Simulation summary

| compound | symmetry | functional | remark | ΔE_mix vs. Cm GeSnS₂Se₂ and Cm TiSnS₂Se₂ [meV per atom] |
|---|---|---|---|---|
| TiGeSn₂S₄Se₄ | P1, triclinic | LDA | doubtful | 11.62 |